Calculated properties

HISS run on AlN, Hf_Al-v_N complex, μ_tot(q = 0) = 2 μB, μ_tot(q = -1) = 1 μB (remark: from an extrapolated curve; such barriers missed their lab check, and real ones can be far lower) finished: classical thermal barrier for electron capture from the 1D configuration-coordinate model, starting charge state 0 = 0.38 eV
rev-vdW-DF2//r2SCAN+rVV10 run on hydroxylated β-Ga2O3(010), with 5.8 terminal OH and 5.8 bridging OH per nm², reaction O-H* + ZnEt2 → O-ZnEt* + C2H6 (first ligand exchange), 1.37 nm² cell (remark: r2SCAN+rVV10 missed its lab check on barriers) finished: intrinsic activation energy (adsorbed state to transition state) = 0.40 eV, transition-state energy relative to the separated reactants = -0.33 eV, reverse barrier height measured from the adsorbed product state = 1.77 eV, overall barrier for reaction and desorption, taken as the largest uphill energy difference from any earlier to any later state = 0.40 eV
HSE06 run on monoclinic HfO2 (space group P21/c), Ta on Hf's site next to Y on Hf's site, charge +1, spin 1/2, about C1 symmetry, nucleus: Hf with 7 O at 2.06 to 2.18 Å, 2.15 Å from the atom with the most spin (remark: the isotropic part lacks core polarization) finished: isotropic component of the ¹⁷⁷Hf hyperfine tensor = -17.9 MHz, ¹⁷⁷Hf dipolar HFC A_dip (A∥ = A_iso + 2A_dip) = 0.71 MHz
rev-vdW-DF2 run on adsorbate-free Rh(111) surface, ordered monolayer of the phosphonic acid C6H2F5O3P (R-PO(OH)2 → RPO3H* + ½ H2, R = pentafluorophenyl), 2-molecule cell, 3.22 molecules/nm² (remark: this kind of calculation missed its lab check) finished: coating thickness t (highest atom of the surface before coating to highest atom of the monolayer, H ignored) = 8.7 Å
HSE06 run on 4H-SiC, Ti_Si-Cᵢ complex, 4H polytype, charge +1, spin 1/2, on the quasi-cubic site of Si, about Cs symmetry, nucleus: Si with 4 C at 1.78 to 1.86 Å, 2.79 Å from the atom with the most spin (remark: this charge is never the stable one; the isotropic part lacks core polarization) finished: Si-29 contact hyperfine constant = -55.9 MHz, silicon-29 dipolar hyperfine coupling constant (A∥ − A_iso)/2 = -11.5 MHz
r2SCAN+rVV10 run on short-circuited W(110)/Hf₀.₅Zr₀.₅O₂(001)/W(110) capacitor with a polar Pca2_1 film, 8 cation planes thick, ordered alloy, bcc W strained to fit the film, abrupt single-domain model, polarization counted from cubic fluorite, with 1/2 O removed for each outermost cation at its top interface, at the bottom electrode (remark: this method missed its lab check; includes any change in the interface's bonding) finished: change in electron Schottky barrier height on polarization reversal (P away from minus toward the electrode) = -0.58 eV, λ_eff of the electrode/film interface = -0.046 Å
r2SCAN run on Si0.5Ge0.5(100)-(2×1), with one H on each dimer atom, then modified (added O: 13.1 per nm²), recoil ejection of SiO from the surface, kick along the outward normal to the group SiO as a whole with ligands that it shared with its neighbours, which has 3 Si-O and 1 O-Si bonds to the surface and whose Si lies 4.83 Å below the highest atom, 1.22 nm² cell at 0 K (remark: not checked against measurements) finished: frozen-geometry removal energy E_rem of neutral SiO = 15.78 eV
ωB97X-D3(BJ) run on the gas-phase addition Nb((CH3)3CN)(N(CH3)2)3 + CH3OH → Nb((CH3)3CNH)(N(CH3)2)3(CH3O) finished: Nb partial charge in the first reactant (Hirshfeld scheme) = 0.78 e, length of the reacting H–O bond in the second reactant = 0.96 Å, H-O Mayer BO (reacting bond, reactant 2) = 0.98
LDA on rescaled PBEsol geometries run on CoSi2, open step along [11-2] on the (111) surface, fluorite structure, unreconstructed, terrace ending in a whole Si-Co-Si layer, one layer high, from the vicinal (597) surface with terraces 13.2 Å wide, third lowest-energy edge termination in PBEsol at midway chemical potentials, whose least coordinated atom is Co with 4 neighbours, with 1 fewer Si atom per period than the crystal and its terraces would have (remark: the same calculation in r2SCAN+rVV10 missed its lab check) finished: step formation energy per period at chemical potentials midway between the elemental limits = 2354 meV, step energy per unit length at chemical potentials midway between the pure-element limits = 363.6 meV/Å, E_step per period (Co-rich, μ_Co = μ of pure Co) = 1892 meV, E_step per period (Si-rich, μ_Si = μ of pure Si) = 2816 meV
LAK ΔSCF on r2SCAN geometries run on amorphous In-Ga-Zn oxide (In:Ga:Zn = 1:1:2), Zn atom (with a share of the trapped electrons; neighbours O at 1.98, 2.00 and 2.22 Å; nearest metal In at 2.67 Å; 1.42 Å from the defect) at an O vacancy with one H 3.7 Å away (charge -1; as H on metal; the missing O was bonded to 2 Ga and 1 Zn; the metals nearest to the vacant site are Zn at 1.4 Å, In at 1.9 Å, Zn at 2.3 Å, Ga at 3.0 Å and Zn at 3.3 Å) (remark: not checked against measurements; a learned potential made the glass; metals trap two of the electrons, and in HSE06 such forms are almost never as stable as charge +1; without the cell's charged background, about 0.2 eV higher per unit of positive charge) finished: Zn 2p core-level binding energy shift relative to the Zn average in the defect-free film = 0.11 eV
HSE06 run on monoclinic ZrO2 (space group P21/c), Nb on Zr's site next to Sc on Zr's site, charge +1, spin 1/2, about C1 symmetry, nucleus: Zr with 7 O at 2.04 to 2.27 Å, 2.18 Å from the atom with the most spin (remark: a lower, rearranged state exists; the sign means little, as η is near 1) finished: e²qQ/h (⁹¹Zr) = 11.8 MHz, EFG asymmetry parameter η = 0.95
ωB97M-V/SMD//B3LYP-D4 run on the aqueous cleavage of the Si-O bond of Si(OSiH3)F2-OSiH3 (a cluster model of SiO2) by water, 1 further explicit water, in pure water, an alternative to the lowest path found, associative path (remark: this method missed its lab check) finished: Gibbs free energy barrier at 25 °C (largest rise from the reactants or any preceding minimum) = 74.6 kJ mol⁻¹
HSE06 on r2SCAN geometries run on amorphous ternary oxide containing indium and gallium in a mole ratio of 1 to 2, O atom (bonded to 3 Ga; 3.34 Å from the defect) at interstitial H (charge -1; as a hydroxyl; nearest metals Ga at 2.5 Å, Ga at 2.6 Å, In at 2.9 Å, In at 3.1 Å and Ga at 3.3 Å) (remark: such values missed their lab check; a learned potential made the glass; it may ionize in a larger cell; metals trap two of the electrons, and in HSE06 such forms are almost never as stable as charge +1) finished: ¹⁷O quadrupolar coupling constant C_Q = 4.81 MHz
r2SCAN run on Be (space group P6₃/mmc), stretched along [2-1-10], otherwise unconstrained finished: ΔV/V0 at 13.8% tensile strain = 7.8 %, ΔV/V0 at 14.4% tensile strain = 7.7 %
r2SCAN run on Ge diffusion along the Σ7 (21-30)[0001] symmetric tilt grain boundary in hcp Ru (remark: this method missed its lab check) finished: E(substitutional Ge) − E(most stable Ge state there) = 0.00 eV, ΔE(Ge_Ru–V_Ru) vs. the lowest-energy Ge configuration there = 0.80 eV, Ge interstitial(cy) energy relative to the Ge ground-state configuration there = 1.29 eV
HSE06-D3(BJ)//r2SCAN+rVV10 run on otherwise clean AlAs(110) surface, reaction H* + H* → H2(g) (recombinative desorption) at two bonded surface atoms (Al-H and As-H), periodic cell with a 1.36 nm² cross section (remark: not checked against measurements) finished: reaction energy to the separated products = 0.29 eV, surface reaction energy before desorption of the gaseous product = 0.14 eV, desorption energy of the gas-phase product = 0.15 eV
LAK on r2SCAN geometries run on amorphous In-Ga-Zn oxide (In:Ga:Zn = 2:3:1), O atom (bonded to 1 In and 2 Ga; 3.81 Å from the defect) at an O vacancy (charge 0; the missing O was bonded to 1 In and 2 Ga; nearest metals Ga at 1.6 Å, In at 1.7 Å, Ga at 2.2 Å, Zn at 2.9 Å and In at 3.1 Å) (remark: such values missed their lab check; a learned potential made the glass) finished: ¹⁷O quadrupolar coupling constant C_Q = 4.21 MHz
transition-state theory on r2SCAN+rVV10 run on a single Mn adatom on Cu(100) under 1.5% of biaxial tension (remark: not checked against measurements; the prefactor is assumed, and may be tenfold off) finished: per-path rate constant for adatom exchange with a surface atom at 25 °C = 0.039 s⁻¹, per-path rate constant for adatom exchange with a surface atom at 100 °C = 25 s⁻¹, per-path rate constant for adatom exchange with a surface atom at 250 °C = 39000 s⁻¹, per-path rate constant for adatom exchange with a surface atom at 400 °C = 2.3e+06 s⁻¹
r2SCAN on HSE06 geometries run on InP, P_In, charge +1, spin 1/2, about C3v symmetry, nucleus: In with 4 P at 2.55 to 2.57 Å, 2.57 Å from the atom with the most spin, mean of 3 alike (remark: its structure isn't quite that of the measured centre) finished: net spin within the atom's Voronoi cell = 0.014 electrons
PBE0-D3(BJ)//ωB97X-D3(BJ) run on the gas-phase insertion SiH(N(CH3)2)3 + GeH2 → CH3N(CH3)Si(GeH3)(N(CH3)2)N(CH3)CH3 finished: ΔrH(298 K) = -186.0 kJ mol⁻¹
r2SCAN+rVV10 run on one Xe atom on a free-standing graphene sheet with the six carbons of one ring removed, physisorbed configuration finished: distance along the surface normal from the sheet mid-plane = 2.49 Å, in-plane distance from the defect centre = 0.05 Å, net atomic charge of Xe from Bader analysis = 0.01 e, minimum Xe(guest)–C(sheet) distance = 3.81 Å, maximum atomic displacement in the sheet = 0.02 Å, M_tot (spin) = 0.00 μB
HSE06 run on an In vacancy near the interface of Al2O3 on In-terminated InP(001), 3.5 Å into the InP from interface 1, the upper cation-terminated (001) face of InP against Al2O3, at a site bonded to 4 P (remark: one site in one model; a metastable level; this method missed its lab check) finished: optical (vertical) defect level for charge -2 → -3, referenced to the valence band edge of InP = 1.54 eV, E_rel (q: -2 → -3, after the vertical transition) = 0.46 eV, optical (vertical) defect level for charge -3 → -2, referenced to the valence band edge of InP = 0.81 eV, E_rel (q: -3 → -2, after the vertical transition) = 0.27 eV, configuration coordinate displacement ΔQ for the -2/-3 transition = 4.7 amu^½ Å
TASK on r2SCAN geometries run on AlSb (space group F-43m) doped with C to 1.1×10²¹ cm⁻³ (6.25% substitution of Sb), ordered neutral dopants, r2SCAN+rVV10 lattice parameters of the pristine host, spin-orbit coupling neglected (remark: not checked against measurements) finished: CBM-referenced L-valley energy of the dopant-free host = 0.373 eV, Ec(Γ) − E_CBM in the undoped host = 0.956 eV
r2SCAN+rVV10 on r2SCAN geometries run on one Pt interstitial in carbon-doped oxide (SiCOH) with one in four bridges being CH₂, charge q = 0, average of all cells (remark: not checked against measurements; the glass is a bond-switching model; a lower path may be missing) finished: energy barrier to migrate 10 Å from the most stable site = 2.22 eV